DFT results

Task: estimate the r2SCAN result for a Ge dangling bond backed by two O and one Ge near the GeO2/Ge(001) interface (model 2) (1.1 Å into the amorphous GeO2 from interface 1, total charge 0, reaction: Ge• + HF → Ge-F + H) (remark: one path at one site in one model; an end point may not be fully relaxed; not checked against measurements).
Answer: E_FS − E(DB⁰) − E(HF, gas) 0.80 eV and total-energy change from separated reactants to separated products 0.89 eV

Q: What does r2SCAN+rVV10 give for the •Ga≡N3 defect near the interface of SiO2 on polar-face Al0.25Ga0.75N (0.6 Å into the Al0.25Ga0.75N from interface 1, the metal face, (0001), of Al0.25Ga0.75N against SiO2, total charge 0, reaction: among the atoms of Ga• + HF, a step that breaks O-H and forms O-H) (remark: one path at one site in one model; not checked against measurements)?
A: The E_FS − E(DB⁰) − E(HF, gas) is -0.73 eV and the total-energy change from separated reactants to separated products is 0.40 eV.

Q: What does RPBE give for a Si dangling bond (backed by two C and one N) near the interface of nitrided SiO2 on 4H-SiC(11-20) (0.6 Å into the 4H-SiC from interface 1, total charge 0, reaction: Si• + HF → Si-F + H) (remark: one path at one site in one model; the products have a lower arrangement; not checked against measurements)?
A: The E_FS − E(DB⁰) − E(HF, gas) is 0.21 eV.

Q: What does LC-ωPBE give for a Si dangling bond (backed by three Si) near the interface of Al2O3 on Si(001) (0.9 Å into the Si from interface 1, the upper (001) face of Si against Al2O3, total charge 0, reaction: Si• + HF → Si-F + H) (remark: one path at one site in one model; the released atom ends up bonded, not free; not checked against measurements)?
A: The E_FS − E(DB⁰) − E(HF, gas) is 0.02 eV and the total-energy change from separated reactants to separated products is 0.48 eV.